## Se6 Sr2 Ti1 Zr1 (space group No. 123)
LDA results
density of states within about 0.2 eV of the Fermi level: 0.272 states/eV per atom

## Mn1 Mo1 P2 (space group No. 164), using the CrMnP2 cell parameters
LDA results
density of states within about 0.2 eV of the Fermi level: 0.449 states/eV per atom
mean Fermi velocity: 3.943 10⁵ m/s
spin polarisation near the Fermi level: -0.88 %
largest spin moment on one atom: 1.234 μB

## face-centered cubic Au, at p = 2 GPa
PBE results
density of states within about 0.2 eV of the Fermi level: 0.288 states/eV per atom
mean Fermi velocity: 13.37 10⁵ m/s
Drude plasma energy (mean over directions): 8.819 eV
resistivity times mean free path, ρλ (mean over directions): 8.568 10⁻¹⁶ Ω m²
expt.: Au (Fm-3m) at ambient pressure: plasma energy 8.83 eV (optical constants)

## Ag2 Cu1 Ni3 Sn2 (space group No. 6), under biaxial strain of +1% in the (010) plane
RPBE results
density of states within about 0.2 eV of the Fermi level: 0.494 states/eV per atom

## C1 N2 Ta1 W2 (space group No. 38), using the VW2CN2 cell parameters
PBEsol results
density of states within about 0.2 eV of the Fermi level: 0.306 states/eV per atom

## V2AlC MAX phase (space group P63/mmc)
r²SCAN results
density of states within about 0.2 eV of the Fermi level: 0.545 states/eV per atom

## Ge1 Ir2 Pd2 Si1 (space group No. 187)
PBE results
density of states within about 0.2 eV of the Fermi level: 0.532 states/eV per atom

## N1 Zr1 (space group No. 194), under biaxial strain of +1.5% in the (0001) plane
r²SCAN results
density of states within about 0.2 eV of the Fermi level: 0.253 states/eV per atom
energy relative to the unstrained cell: 9.650 meV/atom
mean in-plane stress, positive in tension: 8.663 GPa